Calculated properties

GGA-PBE run on cubic Ag3Pd (No. 221), neutral missing Ag atom, 32-atom cell, Ag-rich growth conditions finished: E_f = 1.12 eV
GGA-PBE run on hexagonal lanthana (No. 164), neutral missing O atom (6-fold site), 30-atom cell, O-rich growth conditions (remark: doubtful: it includes the strain energy of another functional's geometry) finished: E_f = 6.30 eV
SevenNet-l3i5 (machine-learned potential) run on tetragonal Al3As2P (No. 119), neutral missing Al atom (next to 4 As), 30-atom simulation cell, with respect to the elemental phases finished: E_f = 2.44 eV
PBE+D3(BJ) run on cubic Ag4Br3Cl (No. 221), neutral missing Br atom, 32-atom simulation cell, with respect to the elemental phases finished: E_f = 1.93 eV
GGA-PBEsol run on Al2H2O3S, neutral missing Al atom (4-fold site) in a sheet, 32-atom simulation cell, with respect to the elemental phases finished: E_f = 6.45 eV
MACE-MPA-0+D3(BJ) (machine-learned potential) run on trigonal Ga4SSe3 (No. 156), neutral missing Se atom (site 2 of 3), referenced to the elemental phases, 32 atoms per supercell, biaxial ε_∥ = +2% in (0001) finished: E_f = 2.88 eV
BLYP run on trigonal InN6Sc5 (No. 164), neutral missing Sc atom (site 3 of 3), 48-atom simulation cell, with respect to the elemental phases (remark: doubtful: it includes the strain energy of another functional's geometry) finished: E_f = 8.88 eV
revPBE run on HfMoN2 (P-6m2), neutral N vacancy, 36-atom cell, from the pure elements (remark: doubtful: it includes the strain energy of another functional's geometry) finished: E_f = 0.21 eV
WC run on HfCo4Al8 (C2/m), neutral Co vacancy, 26-atom cell, from the pure elements (remark: doubtful: it includes the strain energy of another functional's geometry) finished: E_f = 1.85 eV
r2SCAN+D3(BJ) run on monoclinic As3Ga4P (No. 8), neutral missing Ga atom (site 2 of 4), 32-atom simulation cell, with respect to the elemental phases (remark: doubtful: it includes the strain energy of another functional's geometry) finished: E_f = 3.83 eV
SevenNet-0 (machine-learned potential) run on monoclinic silver carbonate, neutral missing Ag atom, 36-atom simulation cell, with respect to the elemental phases finished: E_f = 0.12 eV
rev-vdW-DF2 run on trigonal PtSe4Ti (No. 164), neutral missing Ti atom, 24-atom simulation cell, with respect to the elemental phases (remark: doubtful: it includes the strain energy of another functional's geometry) finished: E_f = 4.85 eV
LDA run on YSc2InN4 (R3m), neutral Y vacancy, 32-atom cell, from the pure elements (remark: doubtful: it includes the strain energy of another functional's geometry) finished: E_f = 8.86 eV
LDA run on tetragonal C5PbSi4 (No. 82), neutral interstitial Si, 30-atom simulation cell, with respect to the elemental phases (remark: doubtful: it includes the strain energy of another functional's geometry) finished: E_f = 7.24 eV
GGA-PBE run on wurtzite indium nitride, neutral missing In atom, 36-atom cell, In-rich growth conditions finished: E_f = 5.98 eV
MACE-MPA-0 (machine-learned potential) run on orthorhombic AsCeRh (No. 62), neutral antisite As on the Rh sublattice, 24-atom simulation cell, with respect to the elemental phases finished: E_f = 1.12 eV